Q: What does PBEsol (partly with r²SCAN force constants) + T-matrix and Boltzmann transport give for the point defect $\mathrm{Ti_{Si}}$ in 4H-carborundum (4H structure, k site of the Si sublattice, charge state 0, n$_{def}$ = 1e20 cm⁻³, isotropic average) (remark: the same calculation in r2SCAN missed its lab check; from a small supercell, whose images affect the defect strongly)?
A: The κ$_L$ (300 K, defect mass perturbation only) is 320 W m-1 K-1 and the κ$_{lat}$ at room temperature with the defect modeled as a pure force-constant perturbation is 274 W m-1 K-1.

Q: What does r²SCAN + T-matrix and Boltzmann transport give for Ge on In's site in bixbyite In2O3 (Ia-3) (S6-symmetric In site, charge +1, no free-carrier scattering, 1e20 defects/cm³) (remark: this method missed its lab check on dopants that give free carriers)?
A: The κ$_L$ (300 K, defect mass perturbation only) is 13.2 W m-1 K-1.

Q: What does PBEsol (partly with r²SCAN force constants) + T-matrix and Boltzmann transport give for Au on Mg's site in MgO (Fm-3m) (charge -1, no free-carrier scattering, 1e20 defects/cm³) (remark: the same calculation in r2SCAN missed its lab check on dopants that give free carriers; the defect's scattering is probably a little low; may not be converged in the phonon mesh)?
A: The κ$_{ph}$ at room temperature for a 20 nm phonon-boundary scattering length is 16.6 W m-1 K-1, the κ$_{ph}$ at room temperature for a 100 nm phonon-boundary scattering length is 25.4 W m-1 K-1 and the κ$_{ph}$ at room temperature for a 1000 nm phonon-boundary scattering length is 31.8 W m-1 K-1.

Q: What does r²SCAN + T-matrix and Boltzmann transport give for the nitrogen monovacancy (V_N) in 2H-aluminium nitride ([defect] = 1×10²⁰ cm⁻³, q = +3, ignoring scattering from mobile carriers) (remark: this method missed its lab check on dopants that give free carriers; the defect's scattering is probably a little low; a lower structure may have been missed; this charge state may not be the stable one)?
A: The κ$_L$ (⊥ c, 300 K) is 143 W m-1 K-1 and the c-axis lattice thermal conductivity κ$_L$ at room temperature is 136 W m-1 K-1.

Q: What does r²SCAN + T-matrix and Boltzmann transport give for a vacancy on N's site in wurtzite InN (P63mc) (charge +3, no free-carrier scattering, 1e20 defects/cm³, averaged over directions) (remark: this method missed its lab check on dopants that give free carriers; the defect's scattering is probably a little low; a lower structure may have been missed; this charge state may not be the stable one)?
A: The κ$_{ph}$ at room temperature for a 20 nm phonon-boundary scattering length is 8.35 W m-1 K-1, the κ$_{ph}$ at room temperature for a 100 nm phonon-boundary scattering length is 16.0 W m-1 K-1 and the κ$_{ph}$ at room temperature for a 1000 nm phonon-boundary scattering length is 25.8 W m-1 K-1.

Task: estimate the r²SCAN + T-matrix and Boltzmann transport result for the point defect $\mathrm{Si_{P}}$ in B3 aluminium phosphide ([defect] = 1×10²⁰ cm⁻³, q = -1, ignoring scattering from mobile carriers) (remark: this method missed its lab check on dopants that give free carriers; the defect's scattering is probably a little low; the change in the bonds probably reaches beyond the atoms calculated).
Answer: κ$_{ph}$ at room temperature for a 20 nm phonon-boundary scattering length 13.3 W m-1 K-1, κ$_{ph}$ at room temperature for a 100 nm phonon-boundary scattering length 32.1 W m-1 K-1 and κ$_{ph}$ at room temperature for a 1000 nm phonon-boundary scattering length 63.6 W m-1 K-1

Task: estimate the HSE06 (partly with r²SCAN force constants) + T-matrix and Boltzmann transport result for N on O's site in ZnInGaO4 (R3m) (ordered model, (3 Ga + 1 Zn)-coordinated O site, neutral, 1 unpaired electron, 1e20 defects/cm³) (remark: the same calculation in r2SCAN missed its lab check; leaves out scattering by the defect's spin or reorientation; the real, disordered material conducts heat much less well).
Answer: κ$_L$ (⊥ c, 300 K) 27.8 W m-1 K-1 and c-axis lattice thermal conductivity κ$_L$ at room temperature 19.4 W m-1 K-1

Q: What does r²SCAN + T-matrix and Boltzmann transport give for Sc on Zn's site in wurtzite ZnO (P63mc) (charge +1, no free-carrier scattering, averaged over directions) (remark: this method missed its lab check on dopants that give free carriers; the defect's scattering is probably a little low)?
A: The phonon thermal conductivity at room temperature and a defect density of 1 × 10¹⁷ cm⁻³ is 48.1 W m-1 K-1, the lattice thermal conductivity (LTC) with 1 × 10^18 defects/cm^3 at room temperature is 48.0 W m-1 K-1, the lattice thermal conductivity (LTC) with 1 × 10^19 defects/cm^3 at room temperature is 47.1 W m-1 K-1, the lattice thermal conductivity (LTC) with 1 × 10^20 defects/cm^3 at room temperature is 41.1 W m-1 K-1 and the lattice thermal conductivity κ$_L$ (300 K, 1e21 defects/cm³) is 23.9 W m-1 K-1.

Q: What does PBEsol (partly with r²SCAN force constants) + T-matrix and Boltzmann transport give for Ca on Hf's site in monoclinic HfO2 (P21/c) (charge -2, no free-carrier scattering, 1e20 defects/cm³, averaged over directions) (remark: the same calculation in r2SCAN missed its lab check on dopants that give free carriers; the defect's scattering is probably a little low; the host's anharmonic force constants fit less well than usual)?
A: The κ$_{lat}$ at room temperature with the defect modeled as a pure force-constant perturbation is 11.7 W m-1 K-1.

Task: estimate the HSE06 (partly with r²SCAN force constants) + T-matrix and Boltzmann transport result for Mg on Si's site in β-Si3N4 (P63/m) (charge -2, no free-carrier scattering, 1e20 defects/cm³) (remark: the same calculation in r2SCAN missed its lab check on dopants that give free carriers; the defect's scattering is probably a little low; this method makes the pure crystal's conductivity far too high).
Answer: κ$_L$ (⊥ c, 300 K) 83.2 W m-1 K-1 and c-axis lattice thermal conductivity κ$_L$ at room temperature 153 W m-1 K-1

Q: What does r²SCAN + T-matrix and Boltzmann transport give for the point defect $\mathrm{P_{As}}$ in zinc-blende aluminium arsenide (No. 216) (uncharged defects, concentration 1×10^20 cm^-3) (remark: this method missed its lab check)?
A: The κ$_L$ (300 K, defect mass perturbation only) is 66.1 W m-1 K-1 and the κ$_{lat}$ at room temperature with the defect modeled as a pure force-constant perturbation is 94.8 W m-1 K-1.

Q: What does PBEsol (partly with r²SCAN force constants) + T-matrix and Boltzmann transport give for the point defect $\mathrm{Ti_{i}}$ in C (carbon) (No. 227) (neutral charge state) (remark: the same calculation in r2SCAN missed its lab check; from a small supercell, whose images affect the defect strongly)?
A: The phonon thermal conductivity at room temperature and a defect density of 1 × 10¹⁷ cm⁻³ is 2290 W m-1 K-1, the lattice thermal conductivity (LTC) with 1 × 10^18 defects/cm^3 at room temperature is 2110 W m-1 K-1, the lattice thermal conductivity (LTC) with 1 × 10^19 defects/cm^3 at room temperature is 1330 W m-1 K-1 and the lattice thermal conductivity (LTC) with 1 × 10^20 defects/cm^3 at room temperature is 501 W m-1 K-1.

Task: estimate the PBEsol (partly with r²SCAN force constants) + T-matrix and Boltzmann transport result for interstitial Mg in wurtzite GaN (P63mc) (charge +2, no free-carrier scattering, 1e20 defects/cm³) (remark: the same calculation in r2SCAN missed its lab check on dopants that give free carriers; the defect's scattering is probably a little low).
Answer: κ$_L$ (⊥ c, 300 K) 117 W m-1 K-1 and c-axis lattice thermal conductivity κ$_L$ at room temperature 111 W m-1 K-1

Q: What does HSE06 (partly with r²SCAN force constants) + T-matrix and Boltzmann transport give for the point defect $\mathrm{Ge_{B}}$ in BN (boron nitride) (No. 216) ([defect] = 1×10²⁰ cm⁻³, q = +1, ignoring scattering from mobile carriers) (remark: the same calculation in r2SCAN missed its lab check on dopants that give free carriers; the defect's scattering is probably a little low; from a small supercell, whose images affect the defect strongly)?
A: The κ$_{lat}$ at room temperature with the defect modeled as a pure force-constant perturbation is 658 W m-1 K-1.

Q: What does r²SCAN + T-matrix and Boltzmann transport give for the point defect $\mathrm{Cl_{P}}$ in zinc-blende gallium(III) phosphide (q = +2, without phonon-carrier scattering) (remark: this method missed its lab check on dopants that give free carriers; the defect's scattering is probably a little low)?
A: The phonon thermal conductivity at room temperature and a defect density of 1 × 10¹⁷ cm⁻³ is 103 W m-1 K-1, the lattice thermal conductivity (LTC) with 1 × 10^18 defects/cm^3 at room temperature is 96.9 W m-1 K-1, the lattice thermal conductivity (LTC) with 1 × 10^19 defects/cm^3 at room temperature is 71.6 W m-1 K-1, the lattice thermal conductivity (LTC) with 1 × 10^20 defects/cm^3 at room temperature is 36.6 W m-1 K-1 and the lattice thermal conductivity κ$_L$ (300 K, 1e21 defects/cm³) is 15.8 W m-1 K-1.

Q: What does HSE06 (partly with r²SCAN force constants) + T-matrix and Boltzmann transport give for the point defect $\mathrm{Se_{Ge}}$ in diamond-cubic germanium (uncharged defects, concentration 1×10^20 cm^-3) (remark: the same calculation in r2SCAN missed its lab check; rough, as its electronic state depends on the k-points; the force constants are rough)?
A: The κ$_{ph}$ at room temperature for a 20 nm phonon-boundary scattering length is 6.92 W m-1 K-1, the κ$_{ph}$ at room temperature for a 100 nm phonon-boundary scattering length is 12.9 W m-1 K-1 and the κ$_{ph}$ at room temperature for a 1000 nm phonon-boundary scattering length is 20.6 W m-1 K-1.

Task: estimate the PBEsol (partly with r²SCAN force constants) + T-matrix and Boltzmann transport result for the point defect $\mathrm{Mg_{i}}$ in diamond cubic elemental silicon (No. 227) ([defect] = 1×10²⁰ cm⁻³, q = +2, ignoring scattering from mobile carriers) (remark: the same calculation in r2SCAN missed its lab check on dopants that give free carriers).
Answer: κ$_{ph}$ at room temperature for a 20 nm phonon-boundary scattering length 11.9 W m-1 K-1, κ$_{ph}$ at room temperature for a 100 nm phonon-boundary scattering length 24.3 W m-1 K-1 and κ$_{ph}$ at room temperature for a 1000 nm phonon-boundary scattering length 47.1 W m-1 K-1

Q: What does r²SCAN + T-matrix and Boltzmann transport give for the point defect $\mathrm{B_{As}}$ in zinc-blende indium(III) arsenide ([defect] = 1×10²⁰ cm⁻³, q = -2, ignoring scattering from mobile carriers) (remark: this method missed its lab check on dopants that give free carriers; the defect's scattering is probably a little low; the host's gap nearly or wholly closes in this functional)?
A: The κ$_{lat}$ at room temperature with the defect modeled as a pure force-constant perturbation is 18.8 W m-1 K-1.

Task: estimate the r²SCAN + T-matrix and Boltzmann transport result for the point defect $\mathrm{P_{O}}$ in rutile stannic oxide (No. 136) (defect charge +5, off-center P resembling an interstitial next to a vacancy, scattering by free carriers excluded, 1e20 defects per cm³, mean over crystal directions) (remark: this method missed its lab check on dopants that give free carriers; the defect's scattering is probably a little low; its structure depends on the supercell's size).
Answer: κ$_{lat}$ at room temperature with the defect modeled as a pure force-constant perturbation 18.5 W m-1 K-1

Q: What does r²SCAN + T-matrix and Boltzmann transport give for Na on In's site in zinc-blende InP (F-43m) (charge -2, no free-carrier scattering, 1e20 defects/cm³) (remark: this method missed its lab check on dopants that give free carriers; the defect's scattering is probably a little low)?
A: The κ$_{ph}$ at room temperature for a 20 nm phonon-boundary scattering length is 3.44 W m-1 K-1, the κ$_{ph}$ at room temperature for a 100 nm phonon-boundary scattering length is 6.67 W m-1 K-1 and the κ$_{ph}$ at room temperature for a 1000 nm phonon-boundary scattering length is 11.3 W m-1 K-1.

Task: estimate the HSE06 (partly with r²SCAN force constants) + T-matrix and Boltzmann transport result for Mn on Si's site in zinc-blende GeSi (F-43m) (ordered model, neutral, 3 unpaired electrons) (remark: the same calculation in r2SCAN missed its lab check; leaves out scattering by the defect's spin or reorientation; rough, as it's largely extrapolated to long waves; rough, as its electronic state depends on the k-points; the real, disordered material conducts heat much less well).
Answer: lattice thermal conductivity κ$_L$ (300 K, 1e21 defects/cm³) 9.35 W m-1 K-1

Q: What does HSE06 (partly with r²SCAN force constants) + T-matrix and Boltzmann transport give for Cu on Al's site in alpha-Al2O3 (R-3c) (charge -2, Cu relaxed off the site, no free-carrier scattering, averaged over directions) (remark: the same calculation in r2SCAN missed its lab check on dopants that give free carriers; the defect's scattering is probably a little low; may not be converged in the phonon mesh)?
A: The phonon thermal conductivity at room temperature and a defect density of 1 × 10¹⁷ cm⁻³ is 37.3 W m-1 K-1, the lattice thermal conductivity (LTC) with 1 × 10^18 defects/cm^3 at room temperature is 37.1 W m-1 K-1, the lattice thermal conductivity (LTC) with 1 × 10^19 defects/cm^3 at room temperature is 35.5 W m-1 K-1, the lattice thermal conductivity (LTC) with 1 × 10^20 defects/cm^3 at room temperature is 27.2 W m-1 K-1 and the lattice thermal conductivity κ$_L$ (300 K, 1e21 defects/cm³) is 13.1 W m-1 K-1.

Task: estimate the PBEsol (partly with r²SCAN force constants) + T-matrix and Boltzmann transport result for a vanadium dopant on a gallium site in cubic gallium(III) arsenide (charge q = 0, 2S = 2, n$_{def}$ = 1×10²⁰ cm⁻³) (remark: the same calculation in r2SCAN missed its lab check; leaves out scattering by the defect's spin or reorientation; from a small supercell, whose images affect the defect strongly).
Answer: κ$_L$ (300 K, defect mass perturbation only) 35.0 W m-1 K-1 and κ$_{lat}$ at room temperature with the defect modeled as a pure force-constant perturbation 27.6 W m-1 K-1